Computed values

At the rSCAN level, TiIr2Ge (space group Fm-3m) shows a density of states within about 0.2 eV of the Fermi level of 1.557 states/eV per atom and a mean Fermi velocity of 1.999 10⁵ m/s. At the LDA level, Al5NAs2Sb2 (space group R3m) (on the lattice of Ga5NAs2Sb2) shows a density of states within about 0.2 eV of the Fermi level of 0.105 states/eV per atom. At the vdW-DF-C09 level, LaCu5 (space group F-43m) shows a density of states within about 0.2 eV of the Fermi level of 0.444 states/eV per atom, a shear modulus (Hill average) of 42.37 GPa, a Young's modulus (Hill average) of 114.3 GPa, an elastic constant C11 of 184.2 GPa, an elastic constant C12 of 97.51 GPa and an elastic constant C44 of 41.74 GPa. At the HSE06 level, ordered MnCoPdGa0.5Al0.5 (space group P-4m2) shows a density of states within about 0.2 eV of the Fermi level of 0.312 states/eV per atom, a spin polarisation near the Fermi level of -18.54 % and a largest spin moment on one atom of 4.154 μB. At the PBEsol level, Mg2Sc2Co (space group I4/mmm) (at 4 GPa) (remark: doubtful: the k-mesh, or the interpolation on it, may be too coarse) shows a density of states within about 0.2 eV of the Fermi level of 0.557 states/eV per atom and a largest spin moment on one atom of 0.605 μB. According to HSE06, V2Re7 (space group P-3m1) (-1.6% biaxial strain in the (0001) plane) has a density of states within about 0.2 eV of the Fermi level of 0.594 states/eV per atom, an energy relative to the unstrained cell of 14.08 meV/atom and a mean in-plane stress, positive in tension of -10.09 GPa. According to PBEsol, Cr3Al2Ga2 (space group Cmmm) has a density of states within about 0.2 eV of the Fermi level of 0.923 states/eV per atom, a spin polarisation near the Fermi level of 51.82 % and a largest spin moment on one atom of 1.929 μB. According to LDA, SrPd2AsP3 (space group Imm2) (-0.8% biaxial strain in the (010) plane) has a density of states within about 0.2 eV of the Fermi level of 0.180 states/eV per atom, an energy relative to the unstrained cell of 1.461 meV/atom and a mean in-plane stress, positive in tension of -1.592 GPa. According to WC, CaLa3Se4 (space group Cmmm) has a density of states within about 0.2 eV of the Fermi level of 0.500 states/eV per atom. According to PBEsol, CaSn2 (space group R-3m) has a density of states within about 0.2 eV of the Fermi level of 0.216 states/eV per atom and a mean Fermi velocity of 4.774 10⁵ m/s. According to r2SCAN, TlGa2 (space group I4/mmm) has a density of states within about 0.2 eV of the Fermi level of 0.436 states/eV per atom, a mean Fermi velocity of 11.62 10⁵ m/s, an elastic constant C11 of 30.24 GPa, an elastic constant C12 of 40.74 GPa, an elastic constant C13 of 33.41 GPa and an elastic constant C33 of 40.86 GPa. According to AM05, NbNi7 (space group Fm-3m) has a density of states within about 0.2 eV of the Fermi level of 1.319 states/eV per atom, a spin polarisation near the Fermi level of -16.63 % and a largest spin moment on one atom of 0.234 μB.